Calculated properties

CsV2F6 in Imma by r²SCAN => site magnetic moment (max.) 1.94 μB, magnetisation μ_0M 0.41 T, magnitude of the spin polarization at the Fermi level 100 %, energy by which FM order is favored over the best competing order 13 meV per magnetic atom
Be1 Mn1 O3 in C2/m by r2SCAN+U => enthalpy of formation -2.28 eV per atom
Co1 N1 Sr1 in Pbcm by r²SCAN => density ρ 4.96 g/cm^3, signed distance to the hull of all other phases (positive above) -25 meV atom⁻¹, crystal binding energy relative to isolated atoms 4.37 eV per atom
LuTi2Se4 in C2/m by r²SCAN => density ρ 6.19 g/cm^3, signed distance to the hull of all other phases (positive above) 47 meV atom⁻¹, crystal binding energy relative to isolated atoms 4.97 eV per atom, N(E_F) 0.25 per eV per atom